{"compound": "reaction Ru(CH2CHCHCH2)(PhEt)* → Ru(CH2CHCHCH)(PhEt)* + H* on Ru(0001) precovered with 1.3 PhEt per nm²", "system": "1.59 nm² cell, PhEt: ethylbenzene", "method": "harmonic transition-state theory on rev-vdW-DF2", "remark": "this method missed its lab check on clean surfaces' barriers; may be too fast, as any rise to the separated fragments isn't counted", "log₁₀ of the forward rate constant k_f (s⁻¹) at 200 °C": 11.4, "log₁₀ of the forward rate constant k_f (s⁻¹) at 300 °C": 11.5, "log₁₀ of the forward rate constant k_f (s⁻¹) at 400 °C": 11.7, "log10(reaction probability per collision from the gas) at 300 °C, site blocking by the layer ignored": 0.0}
{"compound": "decomposition of surface-bound CH2 to surface-bound CH and hydrogen adatom on Mo(111)", "method": "harmonic transition-state theory on rev-vdW-DF2", "remark": "this method missed its lab check on barriers", "log₁₀ of the forward rate constant k_f (s⁻¹) at 200 °C": 11.2, "log₁₀ of the forward rate constant k_f (s⁻¹) at 300 °C": 11.4, "log₁₀ of the forward rate constant k_f (s⁻¹) at 400 °C": 11.6, "300 °C reverse rate constant per site at unit coverages, log10(k/s⁻¹)": 6.3}
{"compound": "SiHF* → SiF* + H* on the Si-terminated tetragonal MoSi2(112) surface", "method": "harmonic transition-state theory on r2SCAN+rVV10//rev-vdW-DF2", "remark": "the same calculation in rev-vdW-DF2 missed its lab check on barriers; the surface itself rearranges", "log₁₀ of the forward rate constant k_f (s⁻¹) at 200 °C": 5.7, "log₁₀ of the forward rate constant k_f (s⁻¹) at 300 °C": 6.9, "log₁₀ of the forward rate constant k_f (s⁻¹) at 400 °C": 7.7, "300 °C reverse rate constant per site at unit coverages, log10(k/s⁻¹)": 5.6}
{"compound": "Langmuir–Hinshelwood step Al(CH3)3* + RhCl3* → Al(CH3)3Cl* + RhCl2* on Rh(111)", "method": "harmonic transition-state theory on r2SCAN+rVV10//rev-vdW-DF2", "remark": "the same calculation in rev-vdW-DF2 missed its lab check on barriers; close to its periodic image, so may depend on the cell's size; only an estimate, as no saddle converged; the slab's lower magnetic state isn't used; further bonds break past the saddle", "log10 of the forward reaction rate per site in s⁻¹ at unit coverages and 200 °C": 0.8, "log10 of the forward reaction rate per site in s⁻¹ at unit coverages and 300 °C": 3.0, "log10 of the forward reaction rate per site in s⁻¹ at unit coverages and 400 °C": 4.6}
{"compound": "surface reaction AlH(CH3)2F* → AlH(CH3)2* + F* on the Al-terminated γ-TiAl(110) surface", "method": "harmonic transition-state theory on r2SCAN+rVV10//rev-vdW-DF2", "remark": "the same calculation in rev-vdW-DF2 missed its lab check on barriers; the slab's lower magnetic state isn't used", "log₁₀ of the forward rate constant k_f (s⁻¹) at 200 °C": 6.9, "log₁₀ of the forward rate constant k_f (s⁻¹) at 300 °C": 7.7, "log₁₀ of the forward rate constant k_f (s⁻¹) at 400 °C": 8.3, "300 °C reverse rate constant per site at unit coverages, log10(k/s⁻¹)": 10.0}
{"compound": "the reaction CHNCH* → CHNC* + H* on Ir(111)", "method": "harmonic transition-state theory on optB88-vdW//rev-vdW-DF2", "remark": "the same calculation in rev-vdW-DF2 missed its lab check on barriers", "log₁₀ of the forward rate constant k_f (s⁻¹) at 200 °C": 6.8, "log₁₀ of the forward rate constant k_f (s⁻¹) at 300 °C": 7.9, "log₁₀ of the forward rate constant k_f (s⁻¹) at 400 °C": 8.7, "300 °C reverse rate constant per site at unit coverages, log10(k/s⁻¹)": 7.8}